Simulation summary

Compound	Symmetry	Functional	Reflectivity (450 nm) [%]	Reflectivity (550 nm) [%]	Reflectivity (633 nm) [%]	Reflectivity (650 nm) [%]
CaZrIr4Si4	P4/mmm	DFT-r2SCAN	43	49	49	50
Ba2Sr6PdAu	Fm-3m	DFT-r2SCAN	42	64	58	59
Mg2NiRhSb2	Ibam	DFT-r2SCAN	35	32	31	31
Mg3RhAu2Ga3	P-62m	DFT-r2SCAN	49	64	72	72